| Formula | Case | Theory | Remark | Isotropic HFCC of titanium-47 [MHz] | A_dip(⁴⁷Ti) (A∥ = A_iso + 2A_dip) [MHz] | Nuclear quadrupole coupling constant CQ of ⁴⁷Ti [MHz] | Asymmetry of the EFG tensor | Voronoi atomic spin population ρ [electrons] | s-projected spin magnetization within the atom's PAW sphere [electrons] |
|---|---|---|---|---|---|---|---|---|---|
| anatase TiO2 | Al(Ti), charge 0, spin 1/2, about Cs symmetry, nucleus: Ti with 6 O at 1.84 to 2.07 Å, 2.07 Å from the atom with the most spin | HSE06 hybrid DFT | a lower, rearranged state exists | 3.33 | -0.21 | 18.6 | 0.07 | -0.024 | -0.001 |